LDA gives a (001)-oriented SnCdGe₂O₆ surface (C2/c) (5.3 Å thick) a valence band maximum below the vacuum level of 6.40 eV.